Calculated properties

[PET-OMAD-S (machine-learned potential)] Ag12CuIn3 (space group P4/mmm): bulk elastic modulus = 102 GPa